1. bare Cu(111) vs. methylated a-SiO₂ as a SiOCH model (2.8 nm⁻² Si-CH₃, 1.4 nm⁻² OH), initial uptake of RuO4 after the inhibitor 1-hexyne (100 Pa; a full layer wherever it stays), precursor partial pressure 10 Pa: transition-state theory on rev-vdW-DF2//r²SCAN+rVV10 (no better than guessing on published processes) (remark: this method missed its lab check on sticking probabilities; first steps on ideal surfaces, not a film's selectivity; one patch of a glass that a learned potential made; the limits are for a further step that takes 1 s or no time; the slab may have a lower form; this approach missed its lab check on selectivity; uptake on Cu(111) is rough; uptake on SiOCH may be too low) lower limit of log10 of the uptake rate on Cu(111) over that on SiOCH (350 °C) 2.2, upper limit of log10 of the uptake rate on Cu(111) over that on SiOCH (350 °C) 4.3